Calculated properties

* O-vacancy defect near the interface of an amorphous HfO2 film on amorphous Al2O3, 0.3 Å into the amorphous Al2O3 from interface 2, at a site bonded to 1 Al + 2 Hf: HISS (remark: one site in one model; one charge is only metastable; the glass itself may hold the carrier; the defect moves or rebonds away from this site; not converged with the cell's size; a lower structure may be missing; the same calculation in HSE06 missed its lab check) (+2/+1) charge transition level above the VBM of amorphous HfO2 7.01 eV
* interstitial H near the a-HfO2/a-SiO2 interface, 0.8 Å into the amorphous SiO2 from interface 1, bonded to 1 O at charge +1, bonded to 1 Hf at charge -1: TASK (remark: one site in one model; a metastable level in HSE06; the H stays a proton, with its electrons on the stack's own atoms; not converged with the cell's size; the same calculation in HSE06 missed its lab check) (+1/0) charge transition level above the VBM of amorphous HfO2 4.43 eV
* V_O near the a-HfO2/1L-WS2 interface, 5.2 Å into the amorphous HfO2 from interface 1, at a site bonded to 4 Hf: HSE06+D3(BJ) (remark: one site in one model; one charge is only metastable; includes a wider rearrangement of the stack; not converged with the cell's size; a lower structure may be missing; this method missed its lab check) (+2/0) charge transition level above the VBM of amorphous HfO2 4.28 eV, EC − Et (+2/0, a-HfO2) 1.27 eV
* O-vacancy defect near the interface of an amorphous HfO2 film on amorphous InGaZnO4, 0.8 Å into the amorphous HfO2 from interface 1, at a site bonded to 1 Ga + 2 Hf + 1 Zn: DFT-HSE06 (remark: one site in one model; one charge is only metastable; a nearby site is lower; a lower state of another sort isn't counted; includes a wider rearrangement of the stack; not converged with the cell's size; a lower structure may be missing; this method missed its lab check) (+2/0) charge transition level above the VBM of amorphous HfO2 3.62 eV, EC − Et (+2/0, a-HfO2) 1.94 eV
* interstitial H near the interface of HfO2 on In-terminated InP(001), 1.5 Å into the InP from interface 2, the lower cation-terminated (001) face of InP against HfO2, bonded to 1 P at charge +1, bonded to 1 P at charge -1: DFT-HSE06 (remark: one site in one model; one charge is only metastable; a charge may be bound only by the small cell; this method missed its lab check) (0/-1) charge transition level above the VBM of amorphous HfO2 3.10 eV, EC − Et (0/-1, a-HfO2) 2.45 eV
* O-vacancy defect near the interface of an amorphous HfO2 film on amorphous InGa3Zn2O8, 0.1 Å into the amorphous HfO2 from interface 2, at a site bonded to 2 Hf + 1 In + 1 Zn: DFT-HSE06 (remark: one site in one model; one charge is only metastable; the defect moves or rebonds away from this site; not converged with the cell's size; a lower structure may be missing; this method missed its lab check) (+2/0) charge transition level above the VBM of amorphous HfO2 3.44 eV, EC − Et (+2/0, a-HfO2) 2.12 eV
* interstitial O near the a-HfO2/a-In3GaZn2O8 interface, 1.8 Å into the amorphous In3GaZn2O8 from interface 1, bonded to 1 Hf + 1 O at charge +2, bonded to 1 Hf + 2 Zn at charge -2: DFT-HSE06 (remark: one site in one model; a metastable level; the glass itself may hold the carrier; its depth differs with its charge; this method missed its lab check) (+1/0) charge transition level above the VBM of amorphous HfO2 0.83 eV, EC − Et (+1/0, a-HfO2) 4.72 eV, (0/-1) charge transition level above the VBM of amorphous In3GaZn2O8 2.02 eV, EC − Et (0/-1, a-In3GaZn2O8) 0.24 eV, (0/-1) charge transition level above the VBM of amorphous HfO2 2.36 eV, EC − Et (0/-1, a-HfO2) 3.19 eV